First-principles data

Q: What does r2SCAN meta-GGA give for MgPtAu2 in I-4m2?
A: The average interband ε₂ between 800 and 2500 nm is 18.

Task: estimate the r2SCAN meta-GGA result for Sc5AsP4 in I4/m.
Answer: average interband ε₂ between 800 and 2500 nm 7.9

Q: What does r2SCAN meta-GGA give for HfZrIn2 in P4/mmm?
A: The average interband ε₂ between 800 and 2500 nm is 18.

Task: estimate the r2SCAN meta-GGA result for BaNi12P6 in R-3m.
Answer: average interband ε₂ between 800 and 2500 nm 37

Task: estimate the r2SCAN meta-GGA result for YCo2B2 in I4/mmm.
Answer: average interband ε₂ between 800 and 2500 nm 22

Q: What does r2SCAN meta-GGA give for Ta4SnB3 in P63/mmc?
A: The average interband ε₂ between 800 and 2500 nm is 32.

Q: What does r2SCAN meta-GGA give for BaMg5Si2 in Immm?
A: The average interband ε₂ between 800 and 2500 nm is 23.

Task: estimate the r2SCAN meta-GGA result for Rh2CrSi in I4/mmm.
Answer: average interband ε₂ between 800 and 2500 nm 20

Task: estimate the r2SCAN meta-GGA result for La2Pt3AuAs4 in P-4m2.
Answer: average interband ε₂ between 800 and 2500 nm 31

Task: estimate the r2SCAN meta-GGA result for Pr2Al3Ge4 in Cmce.
Answer: average interband ε₂ between 800 and 2500 nm 43

Task: estimate the r2SCAN meta-GGA result for Zr2Sn3 in C2/m.
Answer: average interband ε₂ between 800 and 2500 nm 38

Q: What does r2SCAN meta-GGA give for La3Zn4Sn4 in C2/m?
A: The average interband ε₂ between 800 and 2500 nm is 26.

Task: estimate the r2SCAN meta-GGA result for SrLa2MgRu in P4/mmm.
Answer: average interband ε₂ between 800 and 2500 nm 37

Q: What does r2SCAN meta-GGA give for Ta4GeB in P4/mcc?
A: The average interband ε₂ between 800 and 2500 nm is 32.

Task: estimate the r2SCAN meta-GGA result for SrZrPt2 in P4/mmm.
Answer: average interband ε₂ between 800 and 2500 nm 29

Task: estimate the r2SCAN meta-GGA result for Ti3Rh2Ir in P4/mmm.
Answer: average interband ε₂ between 800 and 2500 nm 33

Q: What does r2SCAN meta-GGA give for SrAu9Zn2 in I41/amd?
A: The average interband ε₂ between 800 and 2500 nm is 51.

Q: What does r2SCAN meta-GGA give for SrAu4Al4 in I4/m?
A: The average interband ε₂ between 800 and 2500 nm is 24.

Task: estimate the r2SCAN meta-GGA result for Pt2AlSn4 in R-3m.
Answer: average interband ε₂ between 800 and 2500 nm 44

Q: What does r2SCAN meta-GGA give for Sc3Zr3MnTe2 in P-62m?
A: The average interband ε₂ between 800 and 2500 nm is 33.

Q: What does r2SCAN meta-GGA give for Mg4Pd5Bi4 in R3m?
A: The average interband ε₂ between 800 and 2500 nm is 19.

Q: What does r2SCAN meta-GGA give for ZrIr6Zn5 in Cmmm?
A: The average interband ε₂ between 800 and 2500 nm is 26.

Q: What does r2SCAN meta-GGA give for Cu7AgAu4 in C2/m?
A: The average interband ε₂ between 800 and 2500 nm is 40.

Task: estimate the r2SCAN meta-GGA result for Mo5N6 in P63/mcm.
Answer: average interband ε₂ between 800 and 2500 nm 19